Calculated properties

We ran r2SCAN on zinc replacing cobalt (Zn_Co) (next to 10 Co and 2 W) in WCo8 (I4/mmm) (1-in-24 replacement) and found that its substitution energy is 0.1 eV. We ran PET-OMat-S (machine-learned potential) on arsenic replacing tellurium (As_Te) (next to 4 Cd) in BeCd4Te5 (I-4) (1-in-20 replacement) and found that its substitution energy is 0.9 eV.